When substitutional Sn on Si sites at the (113) twin boundary in C54 TiSi<sub>2</sub> (1.4 solute atoms per square nanometre, a-axis shortest, c-axis longest) is calculated with r²SCAN (remark: not checked against measurements), the ΔE<sub>seg</sub>, most stable site, referenced to the like site in bulk TiSi<sub>2</sub> (negative for binding) is -1.06 eV.